When the elementary step HCO* → CH* + O* on the Ni-terminated (100) surface of δ-Ni2Si (axes b < a < c) is calculated with rev-vdW-DF2 (remark: not checked against measurements), the ΔE_r (each adsorbed species calculated separately) is -0.14 eV.

When perovskite PbTiO3 (stress-free, space group P4mm, pseudocubic axes a ≤ b ≤ c) is calculated with r²SCAN+rVV10 (remark: functionals give different forms of the perovskite cell), the lattice constant a is 3.875 Å, the lattice constant b is 3.875 Å, the cell parameter along the c axis is 4.217 Å and the unit-cell volume per formula unit (V/Z) is 63.33 Å3.

We ran RPBE-D3//r²SCAN+rVV10 on SiH4 adsorbed on bare monoclinic ZrO2(001) (coverage 0.93 per nm², reacted: split into SiH3 (on O and Zr) and H (on Zr), 1 Si-H bond opened) (remark: not checked against measurements; the surface is metastable, as it has a lower form; other products may be lower) and found that its adsorption energy of the reacted state relative to the gas-phase molecule (negative if exothermic) is -1.19 eV.

When the recoil ejection of O from the surface of adsorbate-free MgO(100) (outermost O atom with 5 O-Mg bonds to the surface, recoil along the outward surface normal, 1.41 nm² cell, 0 K) is calculated with HSE06 on r²SCAN geometries (remark: not checked against measurements), the unrelaxed binding energy of O (cost of removal as a neutral atom, all atoms fixed) is 9.02 eV.

We ran HSE06 hybrid DFT on a Si dangling bond (backed by two Si and one Ge, a centre of the Pb family) near the interface of SiO2 on Si0.5Ge0.5(001) strained to Si (0.9 Å into the Si0.5Ge0.5 from interface 1) (remark: one site in one model; one charge is only metastable; this method failed its lab check on Si and SiC) and found that its ε(+1/0) − E_VBM, Si0.5Ge0.5 is -0.37 eV.

We ran r²SCAN+rVV10 on AlN (wurtzite), La content 8.33% of all cation sites, La in alternate (0001) layers only (stress-free Al44La4N48 supercell, coherent polarization reversal via the layered hexagonal structure) (remark: not checked against measurements) and found that its ferroelectric switching energy barrier is 325.4 meV per formula unit, its total energy change on polarization reversal with the dopant configuration frozen is 0.0 meV per formula unit and its ferroelectric polarization P_s along c, half of the total reversal 2P_s is 128.7 μC/cm².

We ran r2SCAN meta-GGA on an In atom (bonded to 6 O; 3.28 Å from the defect) at interstitial H (charge -1; as a hydroxyl; nearest metals In at 2.4 Å, Ga at 2.5 Å, In at 2.5 Å, In at 2.7 Å and Ga at 3.0 Å) in amorphous indium gallium oxide with an atomic In:Ga ratio of 1:1 (remark: such values missed their lab check, which had only other elements; a learned potential made the glass; metals trap two of the electrons, and in HSE06 such forms are almost never as stable as charge +1; includes a lasting rearrangement of the glass) and found that its nuclear quadrupole interaction constant C_Q(¹¹⁵In) is -318 MHz and its EFG asymmetry parameter η is 0.49.

We ran ωB97M-V//ωB97X-D3(BJ) on electron-impact ion-pair formation from gas-phase GeCl3(OCH2CF3) giving rearranged GeCl2(OCH2CF3)⁺ and Cl⁻ (remark: not checked against measurements) and found that its thermochemical threshold at 0 K is 8.16 eV.

We ran r2SCAN meta-GGA on V,N-codoped polar orthorhombic Hf0.5Zr0.5O2 (Pca2₁) with V on 12.5% of cation sites and N on 6.25% of anion sites (unstressed, disorder represented by a single Hf14Zr14V4O60N4 quasirandom cell) (remark: not checked against measurements; the polar phase is strongly distorted) and found that its mean optical dielectric constant is 5.21.

We ran ωB97X-D3(BJ) on gaseous NiCl2(OMe2)⁺ (doublet, cation of: dichloro(dimethyl ether)nickel) (remark: a ground state's spin is unsure) and found that its shortest Ni–Cl bond length (central atom to ligand) is 2.122 Å, its maximum centre-to-ligand Ni–Cl distance is 2.188 Å, its r(Ni-O) is 1.889 Å, its bond angle ∠(Cl–Ni–Cl) is 75 deg, its min ∠Cl-Ni-O is 115 deg and its maximum Cl–Ni–O valence angle is 149 deg.

We ran PBEsol on HSE06 geometries on the B-P pair (B_{Si}–P_{Si}) in α-quartz silica [P3_221, No. 154] (charge -1, spin 1/2, about C1 symmetry, nucleus: P with 4 O at 1.60 to 1.75 Å, part of the defect and with the most spin) (remark: this charge is never the stable one) and found that its ∫(ρ↑ − ρ↓) dV over the atom's Voronoi cell is 0.480 electrons.

We ran CCSD(T)//ωB97X-D3(BJ) on the gas-phase dissociative ionization e⁻ + SnFCl3 → SnCl3⁺ + F + 2 e⁻ (remark: not checked against measurements) and found that its thermochemical threshold at 0 K is 13.35 eV.